First-principles data

| crystal | symmetry | method | computed band gap E$_{g}$ [eV] |
|---|---|---|---|
| TiCaTeO$_{6}$ | #149 | HSE06 | 4.31 |